With HSE06, we obtain for tetragonal (P42/nmc) Hf0.75Zr0.25O2 with uncompensated vacancies on 3.12% of the O sites (stress-free, one quasi-random Hf24Zr8O62 cell) (remark: not checked against measurements) an average high-frequency dielectric constant ε$_∞$ of 4.89.
Calculations on monoclinic (P21/c) ZrO2 with N on 3.12% of the anion sites and H on 3.12% of the anion sites (relaxed lattice, Zr$_{32}$O$_{60}$N$_2$H$_2$ simulation cell) with r²SCAN (remark: not checked against measurements) yield an average high-frequency dielectric constant ε$_∞$ of 4.97.
With r²SCAN, we obtain for HfO$_2$ in the tetragonal P42/nmc phase with 6.25% silicon substitution on the cation sublattice (Hf$_{30}$Si$_2$O$_{64}$ SQS supercell, one configuration, matched to the polar phase's (111) plane at 0% biaxial strain, own lowest-energy orientation) (remark: not checked against measurements; the tetragonal cell is distorted, and is tetragonal only on average) an average high-frequency dielectric constant ε$_∞$ of 4.60.
Calculations on the tetragonal (P42/nmc) phase of Hf$_{0.5}$Zr$_{0.5}$O$_2$ doped with Mg on 6.25% of cation sites, with 3.12% of the O sites vacant for charge compensation (Hf$_{15}$Zr$_{15}$Mg$_2$O$_{62}$ SQS supercell, one configuration, matched to the polar phase's (111) plane at 0% biaxial strain, own lowest-energy orientation) with PBEsol (remark: not checked against measurements; the tetragonal cell is distorted, and is tetragonal only on average) yield an average high-frequency dielectric constant ε$_∞$ of 5.20.
Calculations on scandium-doped tetragonal ZrO$_2$ (P42/nmc), 6.25% of cation sites, with O vacancies on 1.56% (compensating) plus 3.12% (uncompensated) of O sites (0 GPa, Zr$_{30}$Sc$_2$O$_{61}$ quasirandom supercell, single configuration) with HSE06 (remark: not checked against measurements) yield an average high-frequency dielectric constant ε$_∞$ of 5.01.
With PBEsol, we obtain for the tetragonal (P42/nmc) phase of Hf$_{0.5}$Zr$_{0.5}$O$_2$ doped with Al on 12.5% of cation sites, with 3.12% of the O sites vacant for charge compensation (Hf$_{14}$Zr$_{14}$Al$_4$O$_{62}$ SQS supercell, one configuration, matched to the polar phase's (111) plane at -2% biaxial strain, own lowest-energy orientation) (remark: not checked against measurements; the tetragonal cell is distorted, and is tetragonal only on average) an average high-frequency dielectric constant ε$_∞$ of 5.09.
Calculations on ZrO$_2$:(Y,Nb) in the polar Pca2₁ phase, on 6.25% and 6.25% of cation sites respectively (0 GPa, Zr$_{28}$Y$_2$Nb$_2$O$_{64}$ quasirandom supercell, single configuration) with r²SCAN (remark: not checked against measurements) yield an average high-frequency dielectric constant ε$_∞$ of 5.07.
With HSE06, we obtain for polar orthorhombic (space group No. 29) Hf$_{0.5}$Zr$_{0.5}$O$_2$ co-substituted with La (6.25% of cation sites) and Ga (6.25% of cation sites) plus compensating O-site vacancies (3.12% of O sites) (0 GPa, Hf$_{14}$Zr$_{14}$La$_2$Ga$_2$O$_{62}$ quasirandom supercell, single configuration) (remark: not checked against measurements) an average high-frequency dielectric constant ε$_∞$ of 4.47.
With LDA, we obtain for polar o-ZrO$_2$ with 3.12% of the cations replaced by C (0 GPa, Zr$_{31}$CO$_{64}$ quasirandom supercell, single configuration) (remark: not checked against measurements) an average high-frequency dielectric constant ε$_∞$ of 5.41.
Calculations on polar o-ZrO$_2$ with 6.25% of the cations replaced by C (0 GPa, Zr$_{30}$C$_2$O$_{64}$ quasirandom supercell, single configuration) with r²SCAN+rVV10 (remark: not checked against measurements) yield an average high-frequency dielectric constant ε$_∞$ of 4.89.
Calculations on tetragonal (P42/nmc) Hf0.5Zr0.5O2 with Co on 3.12% of the cation sites and compensating vacancies on 1.56% of the O sites (stress-free, one quasi-random Zr16Hf15CoO63 cell) with PBEsol (remark: not checked against measurements; the cell is held, and may deform if free) yield an average high-frequency dielectric constant ε$_∞$ of 5.39.
With PBEsol, we obtain for monoclinic (P21/c) Hf0.5Zr0.5O2 with Ge on 6.25% of the cation sites (stress-free, one quasi-random Hf15Zr15Ge2O64 cell) (remark: not checked against measurements) an average high-frequency dielectric constant ε$_∞$ of 5.11.
Calculations on P21/c Hf$_{0.25}$Zr$_{0.75}$O$_2$ with 12.5% of the cations replaced by Gd, charge-balanced by O vacancies at 3.12% site concentration (0 GPa, Zr$_{21}$Hf$_7$Gd$_4$O$_{62}$ quasirandom supercell, single configuration) with PBEsol (remark: not checked against measurements) yield an average high-frequency dielectric constant ε$_∞$ of 5.07.
With HSE06, we obtain for monoclinic ZrO$_2$ (P21/c) alloyed with Y and V at 9.38% and 9.38% of the metal sites, respectively (0 GPa, Zr$_{26}$Y$_3$V$_3$O$_{64}$ quasirandom supercell, single configuration) (remark: not checked against measurements) an average high-frequency dielectric constant ε$_∞$ of 4.60.
With r²SCAN+rVV10, we obtain for polar o-Hf$_{0.5}$Zr$_{0.5}$O$_2$ with 12.5% of the cations replaced by Ce (0 GPa, Hf$_{14}$Zr$_{14}$Ce$_4$O$_{64}$ quasirandom supercell, single configuration) (remark: not checked against measurements) an average high-frequency dielectric constant ε$_∞$ of 5.17.
With r²SCAN+rVV10, we obtain for the tetragonal (P42/nmc) phase of ZrO$_2$ doped with Gd on 6.25% of cation sites, with 1.56% of the O sites vacant for charge compensation (Zr$_{30}$Gd$_2$O$_{63}$ SQS supercell, one configuration, matched to the polar phase's (001) plane at +3% biaxial strain, own lowest-energy orientation) (remark: not checked against measurements; the tetragonal cell is distorted, and is tetragonal only on average) an average high-frequency dielectric constant ε$_∞$ of 4.82.
With r²SCAN+rVV10, we obtain for the tetragonal (P42/nmc) phase of ZrO$_2$ doped with Y on 6.25% of cation sites, with 1.56% of the O sites vacant for charge compensation (Zr$_{30}$Y$_2$O$_{63}$ SQS supercell, one configuration, matched to the polar phase's (111) plane at +3% biaxial strain, own lowest-energy orientation) (remark: not checked against measurements; the tetragonal cell is distorted, and is tetragonal only on average) an average high-frequency dielectric constant ε$_∞$ of 4.93.
With r²SCAN, we obtain for ZrO$_2$ in the tetragonal P42/nmc phase with 6.25% germanium substitution on the cation sublattice (Zr$_{30}$Ge$_2$O$_{64}$ SQS supercell, one configuration, matched to the polar phase's (001) plane at +2% biaxial strain, own lowest-energy orientation) (remark: not checked against measurements; the tetragonal cell is distorted, and is tetragonal only on average) an average high-frequency dielectric constant ε$_∞$ of 4.84.
With LDA, we obtain for the tetragonal (P42/nmc) phase of ZrO$_2$ doped with Ba on 6.25% of cation sites, with 3.12% of the O sites vacant for charge compensation (Zr$_{30}$Ba$_2$O$_{62}$ SQS supercell, one configuration, matched to the polar phase's (001) plane at -2% biaxial strain, own lowest-energy orientation) (remark: not checked against measurements; the tetragonal cell is distorted, and is tetragonal only on average) an average high-frequency dielectric constant ε$_∞$ of 5.49.
Calculations on polar o-HfO$_2$ with 3.12% of the cations replaced by Si (0 GPa, Hf$_{31}$SiO$_{64}$ quasirandom supercell, single configuration) with PBEsol (remark: not checked against measurements) yield an average high-frequency dielectric constant ε$_∞$ of 5.09.
Calculations on P42/nmc-phase Hf$_{0.5}$Zr$_{0.5}$O$_2$ (tetragonal) (Hf$_{16}$Zr$_{16}$O$_{64}$ SQS supercell, one configuration, matched to the polar phase's (101) plane at +3% biaxial strain, own lowest-energy orientation) with r²SCAN (remark: not checked against measurements; the tetragonal cell is distorted, and is tetragonal only on average) yield an average high-frequency dielectric constant ε$_∞$ of 4.81.
Calculations on the tetragonal (P42/nmc) phase of ZrO$_2$ doped with Sc on 6.25% of cation sites, with 1.56% of the O sites vacant for charge compensation (Zr$_{30}$Sc$_2$O$_{63}$ SQS supercell, one configuration, matched to the polar phase's (111) plane at -3% biaxial strain, own lowest-energy orientation) with r²SCAN+rVV10 (remark: not checked against measurements; the tetragonal cell is distorted, and is tetragonal only on average) yield an average high-frequency dielectric constant ε$_∞$ of 4.94.
With PBEsol, we obtain for Hf$_{0.5}$Zr$_{0.5}$O$_2$ in the tetragonal P42/nmc phase with 18.8% silicon substitution on the cation sublattice (0 GPa, Hf$_{13}$Zr$_{13}$Si$_6$O$_{64}$ quasirandom supercell, single configuration) (remark: not checked against measurements; the tetragonal cell is distorted, and is tetragonal only on average; the cell is held, and may deform if free) an average high-frequency dielectric constant ε$_∞$ of 4.99.
Calculations on yttrium-doped tetragonal ZrO$_2$ (P42/nmc), 6.25% of cation sites, with O vacancies on 1.56% (compensating) plus 1.56% (uncompensated) of O sites (0 GPa, Zr$_{30}$Y$_2$O$_{62}$ quasirandom supercell, single configuration) with HSE06 (remark: not checked against measurements) yield an average high-frequency dielectric constant ε$_∞$ of 4.84.
With r²SCAN+rVV10, we obtain for P21/c-phase HfO$_2$ with 6.25% of cation sites Gd, 3.12% of cation sites Ce and 1.56% of O sites vacant to compensate charge (0 GPa, Hf$_{29}$Gd$_2$CeO$_{63}$ quasirandom supercell, single configuration) (remark: not checked against measurements) an average high-frequency dielectric constant ε$_∞$ of 4.63.
With r²SCAN, we obtain for P42/nmc-phase ZrO$_2$ (tetragonal) (coherent with the (001) plane of the polar phase at 0% biaxial strain, in its own most stable orientation) (remark: not checked against measurements) an average high-frequency dielectric constant ε$_∞$ of 5.05.
With r²SCAN+rVV10, we obtain for P42/nmc-phase HfO$_2$ (tetragonal) (at the equilibrium lattice parameters) (remark: not checked against measurements) an average high-frequency dielectric constant ε$_∞$ of 4.77.
Calculations on polar orthorhombic (Pca21) ZrO2 with Gd on 6.25% of the cation sites and Ta on 6.25% of the cation sites (stress-free, one quasi-random Zr28Gd2Ta2O64 cell) with r²SCAN (remark: not checked against measurements) yield an average high-frequency dielectric constant ε$_∞$ of 5.03.
Calculations on the tetragonal (P42/nmc) phase of HfO$_2$ doped with Sr on 6.25% of cation sites, with 3.12% of the O sites vacant for charge compensation (Hf$_{30}$Sr$_2$O$_{62}$ SQS supercell, one configuration, matched to the polar phase's (111) plane at +2% biaxial strain, own lowest-energy orientation) with r²SCAN+rVV10 (remark: not checked against measurements; the tetragonal cell is distorted, and is tetragonal only on average) yield an average high-frequency dielectric constant ε$_∞$ of 4.60.
With PBEsol, we obtain for tetragonal (P42/nmc) Hf0.5Zr0.5O2 with Nb on 12.5% of the cation sites and N on 6.25% of the anion sites (stress-free, one quasi-random Hf14Zr14Nb4O60N4 cell) (remark: not checked against measurements; the tetragonal cell is distorted, and is tetragonal only on average) an average high-frequency dielectric constant ε$_∞$ of 5.75.
With r²SCAN+rVV10, we obtain for Hf$_{0.5}$Zr$_{0.5}$O$_2$ in the tetragonal P42/nmc phase with 18.8% cerium substitution on the cation sublattice (0 GPa, Hf$_{13}$Zr$_{13}$Ce$_6$O$_{64}$ quasirandom supercell, single configuration) (remark: not checked against measurements; the tetragonal cell is distorted, and is tetragonal only on average) an average high-frequency dielectric constant ε$_∞$ of 5.35.
With r²SCAN+rVV10, we obtain for P21/c HfO$_2$ with 6.25% of the cations replaced by Co, charge-balanced by O vacancies at 3.12% site concentration (0 GPa, Hf$_{30}$Co$_2$O$_{62}$ quasirandom supercell, single configuration) (remark: not checked against measurements) an average high-frequency dielectric constant ε$_∞$ of 4.56.